First-principles data

Task: estimate the DFT (PBEsol) result for Ca3Ba3AsP5 (space group R3, No. 146).
Answer: V/N 28.4 Å³/atom

Q: What does hybrid DFT (HSE06) give for the (010) Al5P4Sb surface (space group Cm, No. 8) (4.0-Å-thick slab)?
A: The computed electronic band gap is 2.73 eV.

Task: estimate the SOGGA11 result for Ni6SnGeSe8 (space group Imm2) (remark: doubtful: it includes the strain energy of another functional's geometry).
Answer: formation energy per atom -0.15 eV per atom

Q: What does hybrid DFT (HSE06) give for a neutral indium vacancy (11-fold site) in In5PtZr (space group P4/mmm, No. 123) (supercell size: 28 atoms)?
A: The density of states N(E) averaged over approximately EF ± 0.4 eV is 0.332 states/eV per atom.

Q: What does mBEEF give for the (010) VRbO3 surface (space group Pbcm, No. 57) (5.7-Å-thick slab)?
A: The ionization energy is 6.62 eV.

Q: What does PET-OMAD-S (machine-learned potential) give for Ga5Rh2 (space group C2/c, No. 15)?
A: The modulus of rigidity (Hill average) is 36.82 GPa, the Young's modulus (Voigt–Reuss–Hill average) is 99.71 GPa, the Poisson's ratio νH in the Hill approximation is 0.354, the longitudinal sound velocity vl (polycrystalline) is 4.389 km s⁻¹, the transverse sound velocity vt of the polycrystalline aggregate is 2.087 km s⁻¹ and the Debye temperature from elastic constants is 280.0 K.

Task: estimate the r2SCAN+rVV10 result for the (10-10) surface of TiNi2 (space group P63/mmc) (12.2 Å film).
Answer: E_surf 2.66 J/m2

Q: What does rev-vdW-DF2 give for Au substituting for Pd (next to 4 Cu, 4 Mg and 6 Pd) in Mg4Pd5Cu (space group P4/mmm) (1 in 20)?
A: The density of states N(E) averaged over approximately EF ± 0.4 eV is 0.311 states/eV per atom.

Q: What does DFT (r2SCAN) give for a lutetium atom occupying an yttrium lattice site in AlY3O (space group Pm-3m, No. 221) (1 out of 24)?
A: The a is 4.713 Å, the average bond length at the dopant site (2 nearest neighbors) is 2.291 Å and the per-atom volume change ΔV/V0 is -0.355 %.

Task: estimate the DFT (r2SCAN) result for HfZr3Pd2 (space group P4mm).
Answer: a 3.316 Å, cell length c 10.81 Å, calculated density 9.290 g cm⁻³, mean nearest-neighbor separation 2.886 Å and shortest interatomic distance d_min 2.850 Å

Q: What does DFT (PBEsol) give for the (010) Sn6Au2NiPd surface (space group P2_1/c, No. 14) (9.6-Å-thick slab)?
A: The E_surf is 0.75 J/m2.

Q: What does DFT (PBEsol) give for TaLaGe (space group P4/nmm, No. 129)?
A: The density of states N(E) averaged over approximately EF ± 0.2 eV is 0.699 states/eV per atom.